compound & symmetry & case & method & remark & result & expt. \\
\hline
Hg4MgSeTe4 & Imm2 & - & MGGAC & - & electron effective mass m* 0.08 m₀ & - \\
GaIrMnRu & R3m & neutral ruthenium-on-gallium antisite defect, 32-atom supercell, referenced to the pure elements & GGA-PBEsol & - & E_f 2.6 eV & - \\
Al3In5P8 & C2/m & - & PET-OMat-S (machine-learned potential) & - & volume per atom 20 Å^3/atom & - \\
Br4MgPb & P2/m & 2D form, thickness 1 layer & r²SCAN+rVV10 & - & conduction band minimum below the vacuum level 3.4 eV & - \\
LaPdSn2 & Cmcm & (1 0 0) slab, film thickness 6.7 Å & GGA-PBEsol & - & work function φ 3.8 eV & - \\
CMgN2 & R-3m & (10-10) slab, film thickness 7.5 Å & HSE & - & ionization potential (IP) 4.4 eV & - \\
MnFe3Al4 & P4/mmm & Cr substituting for Fe (site 2 of 2), 1 in 12 & GGA-PBEsol & - & substitutional energy 0.9 eV & - \\
I6LiNaRe & P312 & - & rVV10 & not the ground state & K0 14 GPa & - \\
Nb3Sb2Te5 & I-43m & P substituting for Te (4-fold site), 1 in 20 & PET-OMAD-S (machine-learned potential) & - & substitutional energy 0.7 eV & - \\
BaO12Sc2Se4 & P-1 & iron on the selenium site (site 2 of 2), 1 in every 8 substituted & HISS & - & calculated largest gap near EF 3.504 eV; calculated energy separation between the highest filled and lowest empty states 3.504 eV; total magnetization of the cell 4 μ_B; largest atomic spin magnetic moment 3.097 μ_B & - \\
AuCaSb & - & (10-10)-oriented film, slab thickness of about 8 Å & HSE & - & calculated minimum direct band gap 0.643 eV & - \\
MoGeO2 & R-3m & (11-20) surface, 5.6 Å film & r²SCAN+rVV10 & - & work function φ 4.3 eV & - \\
BaBi2O6 & Fddd & (010) surface, 6.1 Å film & GGA-PBEsol & - & calculated bandgap 1.1 eV & bulk BaBi2O6 (PbSb2O6 type, P-31m): band gap 1.93 eV \\
C3Hf7 & R-3m & neutral hafnium monovacancy (site 2 of 4), supercell size: 30 atoms & GGA-PBEsol & - & D(E) averaged from about 0.4 eV below to about 0.4 eV above EF 0.667 states/eV per atom & - \\
Ag2LaSn2 & I4/mmm & - & GGA-PBEsol & - & D(E) averaged from about 0.4 eV below to about 0.4 eV above EF 0.292 states/eV per atom & - \\
Rb2Na2Mg3CdBi4 & Fmm2 & - & LDA & doubtful: it includes the strain energy of another functional's geometry & formation energy referenced to the P4mm phases of RbNaMg2Bi2 and RbNaCd2Bi2 -4.693 meV atom⁻¹ & - \\